Q: What does DFT (PBE) give for MgZn3O4 (I-42m) ((001) biaxial strain, ε = +0.75%)?
A: The lattice constant a is 4.655 Å, the lattice constant c is 9.137 Å, the density is 4.771 g/cm³, the mean distance to the nearest neighbour is 1.995 Å, the shortest distance from Zn to its first shell of neighbours is 2.009 Å and the longest distance from Zn to its first shell of neighbours is 2.009 Å.